DFT results

## Sc3NiSi3 (Pnma)
r2SCAN results
mean Bader atomic volume of scandium: 11.4 Å³
mean Bader atomic volume of nickel: 16.4 Å³
mean Bader atomic volume of silicon: 21.7 Å³

## AsGeSe (Pnna)
HSE06 results
calculated lowest direct bandgap: 2.37 eV
calculated electronic band gap Eg with SOC included: 2.25 eV